tetragonal CsRbInGaO4 [I-4] (at 3 GPa) was studied in HSE06, where its calculated energy gap equals 4.0 eV.
Within r2SCAN, orthorhombic Mo2MnVPt4 intermetallic [Cmmm] (on the lattice of Ta2MnVPt4) (remark: doubtful) is found to have a lowest ω_opt(Γ) (< 0 if imaginary) of 74.87 cm⁻¹.
orthorhombic RbCN [Pmmn] was studied in PBEsol, where its hole effective mass mh* harmonically averaged over directions equals 3.282 m_e, its Hill shear modulus equals 4.34 GPa, its Young's modulus E in the Hill approximation equals 11.88 GPa, its Hill-averaged Poisson ratio equals 0.369 and its polycrystalline P-wave velocity equals 2.943 km/s.
monoclinic gold germanide (Au5Ge) [C2/m] was studied in r2SCAN, where its average nearest-neighbor distance at the 12-coordinate Au site equals 2.927 Å.
Within HSE12s, rhombohedral BaRh2Sn intermetallic [R-3m] (-1.5% uniaxial strain along [0001]) is found to have a cell volume per atom of 24 Å3/atom.
Within PBEsol, Pd3In [Pm-3m] (remark: without LO-TO splitting) is found to have an ω_max(Γ) of 205 cm⁻¹.
RbZn4P3 [R-3m] (on the lattice of KZn4P3) was studied in HSE06, where its calculated minimum direct energy gap equals 1.224 eV.
orthorhombic W2CoIrNi2Si6 [Fmm2] was studied in r2SCAN, where its cell volume per atom equals 14 Å3/atom.